Calculated properties

RuSi [Pm-3m], Ge migration by the vacancy mechanism, on Ru's site, paired with a vacancy of Ru; RPBE on r2SCAN geometries (remark: the same calculation in r2SCAN missed its lab check; may not be converged with the cell's size; an upper bound); activation energy for diffusion with a frozen-in vacancy concentration 2.51 eV
IrO2 [P42/mnm], Re migration by the interstitial mechanism; PBEsol on r2SCAN geometries (remark: not checked against measurements); activation energy for migration in the [001] direction 0.72 eV; 3D migration barrier 1.39 eV; dissolution energy of Re at the rate-limiting saddle point (reference: bulk rhenium) 5.20 eV; true interstitial energy above the ground-state configuration on a host lattice site 0.29 eV; interstitial migration energy E$_m$ along a path that never takes a substitutional site 0.43 eV